When the gas-phase conversion of BBr(OCH3)2 to B(OCH3)3 via protonolysis by CH3OH with release of HBr is calculated with ωB97M-V//ωB97X-D3(BJ) (remark: this method missed its lab check on activation energies), the singlet TS enthalpy relative to isolated reactants (T = 298 K) is 0.5 kJ/mol.
We ran DFT (r2SCAN) on TiSi2 (titanium disilicide) (space group Fddd) (C54 (b < a < c), compression along [100] with the remaining stresses relaxed) (remark: not checked against measurements; in r2SCAN an instability sets in before the peak) and found that its ideal strength in compression (first peak of true stress vs. strain) is 81.5 GPa, its compressive ε_eng at σ_peak is 14.8 % and its σ_ideal/E is 0.250.
We ran DFT (r2SCAN) on O_i near the SiO2/GaN interfaces (polar faces of GaN) (0.2 Å into the GaN from interface 1, the Ga face, (0001), of GaN against SiO2, bonded to 2 Ga + 1 N at charge +2, bonded to 3 Ga at charge -2) (remark: one site in one model; shallow levels aren't counted) and found that its equilibrium charge state with EF = E_VBM of GaN is 0.00 e and its stable charge state at the CBM of GaN is -2 e.
When perovskite-phase SrZrO3 with 1 scandium and 1 niobium co-substituted for zirconium in every 8 formula units (lowest-energy configuration found, zero stress, space group P-1, pseudocubic axes with a ≤ b ≤ c) is calculated with PBEsol on r²SCAN+rVV10 geometries (remark: not checked against measurements), the average Born effective charge of Sr along the a axis is 2.47 e, the mean Born effective charge Z*bb of Sr is 2.51 e, the site-averaged BEC of Sr along c is 2.52 e, the average Born effective charge of Zr along the a axis is 5.95 e, the mean Born effective charge Z*bb of Zr is 5.99 e and the site-averaged BEC of Zr along c is 5.97 e.
When acidic Cd–Se hydrolysis (cluster: Cd(OH)(H2O)2-SeH, model for: CdSe, etchant: aq. H3O⁺) (3 extra explicit H2O, [etchant] = 1 M, hydrolysis pathway) is calculated with r²SCAN-D4/SMD//B3LYP-D4 (remark: this method missed its lab check; the change with temperature is unreliable; a structure keeps a stray imaginary mode; the metal has fewer neighbors than in many solids, so may react far more easily than its film; the metal may hold too few waters; ωB97M-V's barriers on metals are below measured ones), the log10 k (Eyring, per bond, k in s⁻¹, 80 °C, 1 M etchant) is 5.6 and the log10 k (Eyring, per bond, k in s⁻¹, 160 °C, 1 M etchant) is 7.0.
We ran PBEsol on HSE06 geometries on Ca substituting for Al in sapphire (aluminum(III) oxide) (charge +1, spin 1, about C1 symmetry, nucleus: Ca with 6 O at 2.08 to 2.29 Å, part of the defect, 4.08 Å from the atom with the most spin) and found that its ⁴³Ca nuclear quadrupole coupling constant is 4.21 MHz and its net spin within the atom's Voronoi cell is 0.028 electrons.
We ran r²SCAN ΔSCF on r²SCAN+rVV10 geometries on an F atom (bonded to C, and to Al of the surface) of intact adsorbed hexafluorobutadiene on bare (10-10) face of AlN (areal coverage of 1.08 per square nanometer) (remark: its lab check passed, but had no case like this; at best metastable, as a reacted form is lower) and found that its F 1s binding energy (referenced to the vacuum level of the adsorbate-free surface, calibrated to one measured line) is 692.94 eV.
When SiH3F* on NiSi(010) (Ni/Si termination, cell with b < a < c) is calculated with rev-vdW-DF2, the adsorption zero-point energy difference, adsorbed minus free state is 0 eV, the net QTAIM charge on the adsorbate is -0.09 e, the ΔWF on adsorption, 1.16 nm² per adsorbate is 0.08 eV and the highest-frequency harmonic mode of the adsorbate is 2172 cm⁻¹.